Relaxed structures from a DFT study of the gas-phase protolysis TaCp(CO)4 + CH3OH → Ta(CH3O)(CO)4 + CpH

They can include metastable forms and fragments. Learned potentials proposed many of the starting structures.

A free molecule (5 C, 3 H, 5 O and 1 Ta atoms, singlet), relaxed in ωB97X-D3(BJ):
14
pbc="F F F"
Ta -0.27 -0.098 -0.107
C 2.635 0.956 1.056
H 2.478 1.666 1.885
H 3.229 0.104 1.427
H 3.203 1.463 0.259
O 1.401 0.508 0.562
C -0.504 -1.473 -1.65
O -0.577 -2.236 -2.506
C -1.322 0.796 -1.663
O -1.862 1.329 -2.526
C -2.129 0.518 0.595
O -3.129 0.891 1.021
C -1.311 -1.752 0.607
O -1.843 -2.673 1.04

The products' complex (10 C, 9 H, 5 O and 1 Ta atoms, singlet), relaxed in ωB97X-D3(BJ):
25
pbc="F F F"
Ta -1.032 -0.5 0.497
C 2.117 1.271 -1.228
H 2.954 1.886 -0.891
C 2.141 -0.23 -1.25
H 2.884 -0.608 -1.978
C 0.754 -0.59 -1.718
H 0.444 -1.602 -1.987
C 0.07 0.563 -1.986
H -0.911 0.634 -2.461
C 0.922 1.719 -1.666
H 0.609 2.76 -1.757
C -2.864 0.45 0.419
O -3.864 1.022 0.421
C -2.207 -1.317 -1.086
O -2.808 -1.746 -1.964
C -1.369 -2.514 0.819
O -1.511 -3.634 1.051
C -1.961 -0.728 2.324
O -2.497 -0.864 3.332
C 1.161 0.954 2.314
H 1.401 2.019 2.143
H 0.517 0.882 3.21
H 2.107 0.424 2.529
O 0.542 0.411 1.184
H 2.403 -0.661 -0.271
